Computed values

With DFT (LDA), we obtain for a sheet of orthorhombic GeSSe [#25] (2 monolayers) (remark: doubtful: the gap is so narrow that the bands may be crossed or inverted) a calculated band gap of 0.0 eV.
Calculations on the (101) surface of rutile VO2 [P42/mnm] (11.9 Å film) with hybrid DFT (HSE06) (remark: doubtful: it includes the strain energy of another functional's geometry) yield a specific surface energy of 0.9 J m-2.
With r²SCAN+SOC, we obtain for a (10-10) slab of hexagonal ZrCu3 [#194] (9.7 Å thick) a density of states N(E) averaged over approximately EF ± 0.2 eV of 0.520 states/eV per atom.
Calculations on W substituting for Mo (next to 4 Nb and 4 Ta) in TaNb3Mo4 [Pmmm] (1 in 16) with DFT (PBEsol) yield a density of states N(E) averaged over approximately EF ± 0.4 eV of 0.689 states/eV per atom.
With DFT (r2SCAN), we obtain for a (001) slab of cubic VMo [#227] (10.6 Å thick) a density of states N(E) averaged over approximately EF ± 0.2 eV of 0.852 states/eV per atom, a degree of spin polarisation around EF of 16.30 % and a maximum local spin moment of 2.249 μB.
Calculations on a (010) slab of orthorhombic MnFe2Ni3 [#38] (3.4 Å thick) with BEEF-vdW yield a calculated band gap of 0.0 eV.
Calculations on a (010) film of Ba5ZnIn2 (about 7 Å thick (on the ordered crystal's own axes)) with MS0 yield a density of states N(E) averaged over approximately EF ± 0.2 eV of 0.810 states/eV per atom.
Calculations on a neutral germanium antisite on the indium site in trigonal Ge2BiInTe5 [#156] (pure-element reservoirs, 36-atom supercell) with r²SCAN+rVV10 yield a formation energy E_f of 0.5 eV.
Calculations on monoclinic Zn4Sb3PI4 [#8] with r²SCAN+D3(BJ) (remark: doubtful: it includes the strain energy of another functional's geometry) yield a ΔEf of -0.5 eV per atom.
With mBEEF, we obtain for titanium on the chromium site in a sheet of CrI3 (chromic iodide) (1 out of 8) an ionisation energy of 5.7 eV.
With r²SCAN+D3(BJ), we obtain for vanadium on the platinum site in trigonal Zr2PtS6 [#164] (1 out of 4) a ΔE_sub of -0.7 eV.
With rVV10, we obtain for monoclinic KSnFBr2 [#11] a compression modulus of 19 GPa.
With DFT (LDA), we obtain for osmium on the iridium site in cubic TaIrSi [#216] (1 out of 16) (remark: doubtful: it includes the strain energy of another functional's geometry) a ΔE_sub of 1.6 eV.
Calculations on orthorhombic Hf4Fe4Ir2Rh2AlIn3 [#42] with rev-vdW-DF2 (remark: doubtful: it includes the strain energy of another functional's geometry) yield a ΔEf of -0.5 eV per atom.
Calculations on Pd substituting for Ni in Ni2VPO7 [Cm] (1 in 6) with DD-r²SCANH yield a maximum local spin moment of 1.770 μB.
Calculations on a (001) slab of tetragonal TaNb2O6 [#136] (8.7 Å thick) with DFT (r2SCAN) yield an average nearest-neighbor distance ⟨dNN⟩ of 1.980 Å, a distance between the top and bottom atomic planes of the slab of 7.279 Å and a minimum interatomic distance of 1.934 Å.
Calculations on a neutral indium-site vacancy (site 2 of 2) in monoclinic Sc4In2AlN7 [#8] (42 atoms per supercell) with hybrid DFT (HSE06) (remark: doubtful: the moment doesn't fit the electron count, so bands are partly filled on this k-mesh) yield a calculated width of the largest electronic gap close to EF of 1.315 eV, a calculated electronic gap between occupied and empty levels of 0.000 eV, a M_tot per cell of 2.75 μB and a maximum local spin moment of 0.454 μB.
With DFT (r2SCAN), we obtain for a neutral V vacancy (next to 2 Ni and 6 V) in V7Ni [Im-3m] (32-atom cell, Ni-rich) a formation energy E_f of 2.8 eV.
With DFT (r2SCAN), we obtain for zinc-blende SnGe a mean atomic volume of 29 Å^3/atom.
Calculations on a neutral yttrium-site vacancy (next to 4 Ca and 8 Y) in tetragonal CaMgY2 [#99] (pure-element reservoirs, 32-atom supercell) with PET-OMat-S (machine-learned potential) yield a formation energy E_f of 1.6 eV.
Calculations on tetragonal Mg3ScNi4 [#123] with DFT (r2SCAN) yield a cell length a of 3.099 Å, a c lattice constant of 11.85 Å, a mass per unit volume of 5.146 g/cm³, an average nearest-neighbor distance ⟨dNN⟩ of 2.639 Å and a minimum interatomic distance of 2.624 Å.
With rev-vdW-DF2, we obtain for triclinic Ge8Ru2AsP7 [#1] (dopants close together) (remark: doubtful: it includes the strain energy of another functional's geometry) a pair interaction energy E_int (negative values indicate attraction) of 0.008 eV.
Calculations on chlorine on the oxygen site (2-fold site) in orthorhombic NaCdVO4 [#63] (1 out of 16) with r²SCAN+rVV10 (remark: doubtful: it includes the strain energy of another functional's geometry) yield a ΔE_sub of 2.4 eV.
With hybrid DFT (HSE06), we obtain for Te substituting for S (2-fold site) in NaBS2 [R-3c] (1 in 24) a calculated width of the largest electronic gap close to EF of 3.490 eV and a calculated electronic gap between occupied and empty levels of 3.490 eV.